Task: estimate the derived from the RPA on formation and cohesion (on r2SCAN's orbitals) result for double perovskite Ba2MgWO6 (Fm-3m).
Answer: RPA-calculated energy of formation per atom of oxygen -5.00 eV

Task: estimate the derived from the RPA on formation and cohesion (on r2SCAN's orbitals) result for KReO₄ (I4₁/a).
Answer: RPA-calculated energy of formation per atom of oxygen -2.93 eV

Q: What does derived from the RPA on formation and cohesion (on r2SCAN's orbitals) give for HfSiO₄ (I4₁/amd)?
A: The RPA-calculated energy of formation per atom of oxygen is -5.17 eV.

Q: What does derived from the RPA on formation and cohesion (on r2SCAN's orbitals) give for Ca3Ga3TaSi2O14 (P321)?
A: The RPA-calculated energy of formation per atom of oxygen is -4.82 eV.

Task: estimate the derived from the RPA on formation and cohesion (on r2SCAN's orbitals) result for La₃Ga₃Al₂SnO₁₄ (P321).
Answer: RPA-calculated energy of formation per atom of oxygen -4.83 eV